Calculated properties

La2Ni4AuSi3 (#115) was studied in DFT (r2SCAN), where its σ_abs/V for a small spherical nanoparticle in water at λ = 400–700 nm equals 21 μm²/μm³ and its σ_abs/V for a small spherical nanoparticle in water at λ = 700–1350 nm equals 7.0 μm²/μm³.